First-principles data

* Br4 Li1 Na1 Sr1 [Cm, monoclinic], at 3 GPa: r2SCAN minimum optical phonon frequency ω$_{min}$ at the Γ point (imaginary modes negative) 39.45 cm⁻¹
* Li2GaAlSe4 [I-42m]: optPBE-vdW minimum optical phonon frequency ω$_{min}$ at the Γ point (imaginary modes negative) 81.34 cm⁻¹
* ZrCu2Hg [Fm-3m], on the lattice of ZrCu2Zn: HSE12 minimum optical phonon frequency ω$_{min}$ at the Γ point (imaginary modes negative) 151.0 cm⁻¹
* Hf1 O6 Si1 Sn2 [R3, rhombohedral]: r2SCAN+rVV10 minimum optical phonon frequency ω$_{min}$ at the Γ point (imaginary modes negative) 117.6 cm⁻¹
* GeSiO4 [Cmmm], +1% biaxial strain in the (001) plane: r2SCAN minimum optical phonon frequency ω$_{min}$ at the Γ point (imaginary modes negative) 199.3 cm⁻¹, direction-averaged lattice contribution to the thermal conductivity at 300 K 47.24 W/(m K), average lattice thermal conductivity of the isotopically pure crystal at 300 K 49.29 W/(m K)
* As2 B3 In1 Sb2 [Cm, monoclinic]: PET-OMAD-S (machine-learned potential) minimum optical phonon frequency ω$_{min}$ at the Γ point (imaginary modes negative) 55.81 cm⁻¹
* Al2 Cd3 Te6 [R3, rhombohedral]: PBEsol minimum optical phonon frequency ω$_{min}$ at the Γ point (imaginary modes negative) 34.25 cm⁻¹, one-third of the trace of the high-frequency dielectric tensor 8.069, static refractive index n(0) averaged over directions 2.841
* Ag1 Mg1 Na1 S4 Sn1 [I-4, tetragonal], +1.6% strain applied along the [001] axis: r2SCAN minimum optical phonon frequency ω$_{min}$ at the Γ point (imaginary modes negative) 50.36 cm⁻¹, one-third of the trace of the high-frequency dielectric tensor 4.759, static refractive index n(0) averaged over directions 2.182
* Si3 Ti2 V1 [Amm2, orthorhombic], +1.6% biaxial strain parallel to (100), zero out-of-plane strain: PBEsol minimum optical phonon frequency ω$_{min}$ at the Γ point (imaginary modes negative) 143.0 cm⁻¹
* Al5 Ir1 [Pmmm, orthorhombic], +2.4% biaxial strain parallel to (010), zero out-of-plane strain: HISS minimum optical phonon frequency ω$_{min}$ at the Γ point (imaginary modes negative) 102.2 cm⁻¹
* ferrous oxide (FeO) [P4$_2$/mmc, tetragonal]: CHGNet 0.3.0 (machine-learned potential) (remark: not the ground state) minimum optical phonon frequency ω$_{min}$ at the Γ point (imaginary modes negative) 33.07 cm⁻¹
* Au1 Ir1 O2 [P6$_3$/mmc, hexagonal]: PBEsol minimum optical phonon frequency ω$_{min}$ at the Γ point (imaginary modes negative) 34.12 cm⁻¹
* Ba2 Ga1 O6 Ta1 [Fm-3m, cubic]: PET-MAD-S 1.6 (machine-learned potential) minimum optical phonon frequency ω$_{min}$ at the Γ point (imaginary modes negative) 136.9 cm⁻¹, direction-averaged lattice contribution to the thermal conductivity at 300 K 8.949 W/(m K), average lattice thermal conductivity of the isotopically pure crystal at 300 K 9.000 W/(m K)
* Hg2 Mg2 Se3 Te1 [R3m, rhombohedral]: PBEsol minimum optical phonon frequency ω$_{min}$ at the Γ point (imaginary modes negative) 18.25 cm⁻¹
* L12 FeCu3 [Pm-3m]: HSE06 (remark: not the ground state) minimum optical phonon frequency ω$_{min}$ at the Γ point (imaginary modes negative) 148.1 cm⁻¹
* Hf1 Mo1 Nb2 [P4/mmm, tetragonal]: PET-OMAD-S (machine-learned potential) minimum optical phonon frequency ω$_{min}$ at the Γ point (imaginary modes negative) 100.6 cm⁻¹